First-principles data

We ran optB88-vdW//r2SCAN+rVV10 on MoOCl4 adsorbed on OH-covered m-HfO2(-111) (terminal hydroxyls: 2.3 nm⁻², bridging hydroxyls: 2.3 nm⁻²) (A = 1.31 nm² per cell) (remark: not checked against measurements; includes a surface proton's move; the adsorbed molecule has a nearly broken bond) and found that its non-dissociative adsorption energy (negative if bound) is -2.39 eV.